Computed values

r2SCAN gives the point defect Sc(Si) in alpha-quartz SiO₂ (charge -1, atom: O with 1 Si at 1.58 Å and 1 Sc at 1.95 Å, 1.9 Å from the defect) a Bader charge of O (ground state) of -1.50 e and a change in the Bader charge of O (from the perfect crystal) of 0.12 e.